Simulation summary

Sn₄SSe₃ (Pm, No. 6) was studied in rev-vdW-DF2, where its lattice constant a equals 4.446 angstrom, its cell parameter along the b axis equals 4.151 angstrom, its unit cell dimension c equals 11.58 angstrom, its density equals 5.778 g/cm^3, its average nearest-neighbor distance equals 2.741 angstrom and its angle β between the conventional lattice vectors a and c equals 90.06 degrees.